Calculated properties

| Formula | Case | Theory | Remark | Result |
|---|---|---|---|---|
| Hf(NEtMe)4 adsorbed on bare α-Al2O3(0001) | undissociated, 0.73 molecules/nm² | HSE06-D3//r²SCAN+rVV10 | not checked against measurements | electronic adsorption energy ΔE_ads, exothermic negative -6.43 eV |
| acetylacetone (enol) adsorbed on chlorinated rutile TiO2(110), with 2.6 terminal Cl and 2.6 bridging Cl per nm² | undissociated, 0.87 molecules/nm² | ωB97M-V//r²SCAN+rVV10 | not checked against measurements; depends on the slab's thickness | electronic adsorption energy ΔE_ads, exothermic negative -1.71 eV |
| COS adsorbed on α-cristobalite SiO2(101) with a mixed termination of 2.4 trimethylsiloxy and 2.4 OH nm⁻² | undissociated, 0.61 molecules/nm² | HSE06-D3//r²SCAN+rVV10 | not checked against measurements; one of several forms of this termination; at best metastable, as a reacted form is lower in r2SCAN+rVV10 | electronic adsorption energy ΔE_ads, exothermic negative -0.39 eV |
| ZnEt2 adsorbed on β-Si3N4(0001) with 6.0 F and 6.0 NH per nm² | coverage 0.67 per nm², intact | HSE06-D3//r²SCAN+rVV10 | not checked against measurements | electronic adsorption energy ΔE_ads, exothermic negative -0.58 eV |
| MeSH adsorbed on Si(100)-(2×1), with one OH and one H on each dimer, and every OH on the same side of the row | undissociated, 0.85 molecules/nm² | ωB97M-V//r²SCAN+rVV10 | not checked against measurements | electronic adsorption energy ΔE_ads, exothermic negative -0.46 eV |
| Ru(10-11) with adsorbed CH3CCH | - | rev-vdW-DF2 | this method missed its lab check | adsorbate binding energy (negative = attractive) -3.31 eV; formation energy w.r.t. CH4(g) + H2(g) 1.52 eV |
| Ni(CO)4 adsorbed on Al/Ni-terminated NiAl(110) precovered with 3.2 CH3 per nm² | 0.94 nm² cell | RPBE//rev-vdW-DF2 | the same calculation in rev-vdW-DF2 missed its lab check on clean surfaces; it may split as it lands | adsorbate binding energy (negative = attractive) -0.21 eV |
| RuCp2 adsorbed on hydroxylated monoclinic HfO2(-111), with 2.3 terminal OH and 2.3 bridging OH per nm² | undissociated, 0.76 molecules/nm² | r²SCAN+rVV10 | not checked against measurements | electronic adsorption energy ΔE_ads, exothermic negative -0.82 eV |